## Ba$_{5}$YS$_{6}$ (barium yttrium sulfide) [C2/m, monoclinic]
r2SCAN+rVV10 results
shortest Y–S bond length: 2.85 Å
shortest Ba–S bond length: 3.11 Å

## intermetallic Y$_{2}$InSn$_{3}$ [Cmmm, orthorhombic]
DFT-r2SCAN results
d$_{NN}$(Sn–Sn): 3.07 Å
shortest In–Sn bond length: 3.17 Å
shortest Y–Sn bond length: 3.17 Å

## SrAl$_{3}$(BO$_{3}$)$_{4}$ [R32, rhombohedral]
DFT-r2SCAN results
shortest B–O bond length: 1.35 Å
shortest Al–O bond length: 1.83 Å
shortest Sr–O bond length: 2.45 Å

## C$_{24}$H$_{22}$K$_{2}$O$_{12}$P$_{4}$ [P$\bar{1}$, triclinic]
r2SCAN+rVV10 results
shortest H–O bond length: 1.02 Å
shortest H–C bond length: 1.08 Å
d$_{NN}$(C–C): 1.38 Å
shortest P–O bond length: 1.50 Å
shortest K–O bond length: 2.66 Å

## Ba$_{4}$PtHgI$_{2}$ (barium platinum mercury iodide) [P2/m, monoclinic]
r2SCAN+rVV10 results
shortest Ba–Pt bond length: 3.12 Å
shortest Ba–Hg bond length: 3.32 Å
shortest Ba–I bond length: 3.62 Å

## CaRuB (calcium ruthenium boride) [P$\bar{6}$m2, hexagonal]
DFT-r2SCAN results
shortest Ru–B bond length: 2.06 Å
shortest Ca–B bond length: 3.03 Å

## intermetallic Y$_{3}$IrSn [Cmcm, orthorhombic]
DFT-r2SCAN results
shortest Y–Ir bond length: 2.73 Å
shortest Y–Sn bond length: 3.17 Å

## CsPo$_{2}$O$_{6}$ [Fd$\bar{3}$m, cubic]
DFT-r2SCAN results
shortest Po–O bond length: 2.08 Å
shortest Cs–O bond length: 3.33 Å

## V$_{2}$Se$_{3}$ (vanadium selenide) [C2/c, monoclinic]
DFT-r2SCAN results
shortest V–Se bond length: 2.43 Å

## intermetallic GdTl [P4/mmm, tetragonal]
DFT-r2SCAN results
shortest Gd–Tl bond length: 3.34 Å

## CuNiTeO$_{6}$ [P4$_{2}$nm, tetragonal]
r2SCAN+U results
shortest Ni–O bond length: 1.92 Å
shortest Te–O bond length: 1.92 Å
shortest Cu–O bond length: 1.96 Å

## TlZnAsSe$_{3}$ [P2$_{1}$/m, monoclinic]
r2SCAN+rVV10 results
shortest As–Se bond length: 2.43 Å
shortest Zn–Se bond length: 2.46 Å
shortest Tl–Se bond length: 3.22 Å

## Sc5ZrN4 [C2/m]
DFT-r2SCAN results
shortest Sc–N bond length: 2.20 Å
shortest Zr–N bond length: 2.29 Å

## intermetallic La$_{3}$RhGa$_{2}$ [Pnma, orthorhombic]
DFT-r2SCAN results
shortest Rh–Ga bond length: 2.61 Å
shortest La–Rh bond length: 2.85 Å
shortest La–Ga bond length: 3.11 Å

## Sr$_{9}$CaSi$_{6}$ (strontium calcium silicide) [I4/m, tetragonal]
DFT-r2SCAN results
d$_{NN}$(Si–Si): 2.47 Å
shortest Ca–Si bond length: 3.23 Å
shortest Sr–Si bond length: 3.23 Å

## Ca2CuIrN2 [Pmmm]
DFT-r2SCAN results
shortest Cu–N bond length: 1.85 Å
shortest Ir–N bond length: 1.85 Å
shortest Ca–N bond length: 2.51 Å

## HfTi$_{3}$C$_{2}$As$_{2}$ [P3m1, trigonal]
DFT-r2SCAN results
shortest Ti–C bond length: 2.20 Å
shortest Hf–C bond length: 2.27 Å
shortest Ti–As bond length: 2.60 Å

## Pd4TlSb2As [Imm2]
DFT-r2SCAN results
shortest Pd–As bond length: 2.50 Å
shortest Pd–Sb bond length: 2.70 Å
shortest Pd–Tl bond length: 2.89 Å

## La$_{4}$Se$_{2}$Cl$_{3}$ [P$\bar{3}$m1, trigonal]
r2SCAN+rVV10 results
shortest La–Cl bond length: 2.95 Å
shortest La–Se bond length: 2.95 Å

## Cu$_{10}$Ge$_{3}$ (copper germanide) [P6$_{3}$, hexagonal]
DFT-r2SCAN results
d$_{NN}$(Cu–Cu): 2.44 Å
shortest Cu–Ge bond length: 2.46 Å

## Rb$_{3}$AlF$_{6}$ (rubidium aluminum fluoride) [C2/m, monoclinic]
DFT-r2SCAN results
shortest Al–F bond length: 1.82 Å
shortest Rb–F bond length: 2.67 Å

## KLiB$_{2}$Br$_{8}$ [R$\bar{3}$, rhombohedral]
r2SCAN+rVV10 results
shortest B–Br bond length: 2.01 Å
shortest Li–Br bond length: 2.77 Å
shortest K–Br bond length: 3.60 Å

## TlSrTiBr$_{6}$ (thallium strontium titanium bromide) [Cc, monoclinic]
r2SCAN+U+rVV10 results
shortest Ti–Br bond length: 2.57 Å
shortest Sr–Br bond length: 3.07 Å
shortest Tl–Br bond length: 3.20 Å

## KVOBr$_{4}$ [C2, monoclinic]
r2SCAN+rVV10 results
shortest V–O bond length: 1.58 Å
shortest V–Br bond length: 2.43 Å
shortest K–Br bond length: 3.28 Å

## Pd$_{3}$Te$_{2}$Se$_{6}$ [R$\bar{3}$, rhombohedral]
DFT-r2SCAN results
d$_{NN}$(Se–Se): 2.36 Å
shortest Pd–Se bond length: 2.63 Å
shortest Pd–Te bond length: 2.67 Å

## CaCuF$_{4}$ (calcium copper fluoride) [I4$_{1}$/a, tetragonal]
DFT-r2SCAN results
shortest Cu–F bond length: 1.89 Å
shortest Ca–F bond length: 2.29 Å

## Li$_{2}$GeSe$_{3}$ [Cc, monoclinic]
DFT-r2SCAN results
shortest Ge–Se bond length: 2.30 Å
shortest Li–Se bond length: 2.48 Å

## TlIrP$_{2}$S$_{7}$ [C2, monoclinic]
DFT-r2SCAN results
shortest P–S bond length: 2.01 Å
shortest Ir–S bond length: 2.39 Å
shortest Tl–S bond length: 3.35 Å

## TlCuUS$_{4}$ (thallium copper uranium sulfide) [P2$_{1}$/m, monoclinic]
DFT-r2SCAN results
shortest Cu–S bond length: 2.25 Å
shortest U–S bond length: 2.58 Å
shortest Tl–S bond length: 3.08 Å

## intermetallic ScHfNiRh [F$\bar{4}$3m, cubic]
DFT-r2SCAN results
shortest Hf–Ni bond length: 2.77 Å
shortest Hf–Rh bond length: 2.77 Å
shortest Sc–Ni bond length: 2.77 Å

## intermetallic Hf$_{4}$CoPd [P4/mcc, tetragonal]
DFT-r2SCAN results
shortest Hf–Co bond length: 2.66 Å
d$_{NN}$(Pd–Pd): 2.71 Å

## intermetallic DyNiGa$_{2}$ [Cmcm, orthorhombic]
DFT-r2SCAN results
shortest Ni–Ga bond length: 2.47 Å
shortest Dy–Ni bond length: 2.84 Å